Simulation summary

Q: What does r2SCAN meta-GGA give for the (311) surface of MnFe3 [Fm-3m]?
A: The surface formation energy is 2.22 J/m^2.